Simulation summary

Q: What does PBEsol on HSE06 geometries give for Cd on Ga's site next to Cd on Ga's site in wurtzite GaN [P63mc] (charge +1, spin 3/2, about C1 symmetry, nucleus: Ga with 4 N at 1.94 Å, 5.18 Å from the atom with the most spin)?
A: The nuclear quadrupole coupling constant (NQCC) of gallium-69 is 5.67 MHz and the net spin within the atom's Voronoi cell is 0.001 electrons.